First-principles data

According to DFT-r2SCAN, an ordered alloy with C substituting for 1 of 8 P atoms in InP [F-43m] (neutral In8P7C cell of symmetry F-43m, in shear on (111) along [11-2], other stresses relaxed) has a separation of the indium–phosphorus neighbours most extended by the load when sheared to 17.5% strain of 2.657 angstrom, a separation of the indium–phosphorus neighbours most extended by the load when sheared to 21% strain of 2.675 angstrom, a separation of the indium–phosphorus neighbours most extended by the load when sheared to 24.5% strain of 2.694 angstrom, a separation of the indium–phosphorus neighbours most extended by the load when sheared to 28% strain of 2.717 angstrom, a separation of the indium–phosphorus neighbours most extended by the load when sheared to 31.5% strain of 2.745 angstrom and a separation of the indium–phosphorus neighbours most extended by the load when sheared to 35% strain of 2.780 angstrom.